According to r²SCAN+U, TlV4O8 (Cm) has a ΔHf of -2.32 eV/atom. At the r2SCAN meta-GGA level, Sr3BiN (#221) shows a ΔHf of -1.07 eV/atom. At the r2SCAN meta-GGA level, PuNbO4 (#15) shows a max. atomic moment of 4.41 Bohr magnetons, a volume magnetization μ0M of 0.00 T and an E(lowest non-FM order) − E(FM) of -2 meV per magnetic atom. At the r2SCAN meta-GGA level, Li2GeSe3 (#36) shows a bulk modulus B of 31 GPa. According to r2SCAN meta-GGA, the (010) face of SrCa2Zn2 (#65) has a surface energy σ of 0.44 J/m^2. At the Boltzmann equation in r²SCAN, with Ag's mass set to 24.3 level, kesterite Ag2ZnGeS4 (I-4) (temperature: 300, mass of: Ag, mass: 24.3) shows a share of κ_lat due to interband phonon tunnelling at 300 K (r2SCAN, Boltzmann equation, mass substitution on one element) of 13.61 %, a Γ_4ph/Γ_total of heat-carrying phonons at 300 K (r2SCAN, BTE, mass of one element changed) of 27.1 %, a phonon MFP at 50% κL accumulation at 300 K from the r2SCAN BTE with the atomic mass of one element modified of 12.9 nm, a lattice thermal conductivity along the a axis at 300 K from the Boltzmann transport equation in r2SCAN with the atomic mass of one element changed of 1.60 W/m·K, a κl,b (300 K, BTE, r2SCAN, mass substitution on one element) of 1.60 W/m·K and a c-axis lattice thermal conductivity at 300 K from the Boltzmann transport equation in r2SCAN with the atomic mass of one element altered of 1.52 W/m·K. At the DD-r²SCANH with spin-orbit coupling level, ilmenite CdSnO3 (R-3) shows a calculated energy gap of 3.74 eV. When it is measured, the band gap is 3.07 eV (ilmenite). At the Boltzmann equation in the hybrid HSE06 level, CuPt-ordered In0.5Ga0.5P shows a fractional contribution of the wave-like channel to κph at T = 300 K (BTE, HSE06 force constants) of 0.18 %, a κph anisotropy ratio (max/min, 300 K, HSE06-BTE) of 1.07, a smallest principal value of the HSE06 BTE lattice thermal conductivity tensor at 300 K of 47.66 W/m·K, a HSE06-BTE average phonon linewidth normalized by frequency at 300 K of 0.45 %, an orientationally averaged κph at T = 300 K from the BTE with HSE06 force constants of 49.79 W/m·K and a κl,avg (HSE06, T = 300 K, grain size 20 nm) of 5.16 W/m·K.